DFT results

Q: What does HSE give for an Al_{Hf}-W_{Hf} pair in m-HfO2 (charge -2, spin 3/2, about C1 symmetry, nucleus: Hf with 7 O at 2.03 to 2.27 Å, 3.12 Å from the atom with the most spin)?
A: The atomic spin population (Voronoi partitioning) is 0.008 electrons, the net s-electron spin within the atom's projector augmented-wave sphere is 0.001 electrons and the integrated d spin density inside the atomic PAW sphere is 0.006 electrons.